Simulation summary

According to PBEsol, CaMg₂Pt₂ in I4/mmm has a phonon-limited resistivity at 300 K of 8 μΩ cm.
At the PBEsol level, Cs₅H₄F in C2/m (remark: doubtful) shows a mean electron mass of 0.59 m_e.
According to HSE06, Sr2CdPSb in Cmc21 has a computed band gap of 1.0 eV.
At the r2SCAN+rVV10 level, W₄S₂TeSe₅ in Cm shows a mean distance from Te to its 3 nearest neighbours of 2.699 Å and a mean distance from Se to its 3 nearest neighbours of 2.529 Å.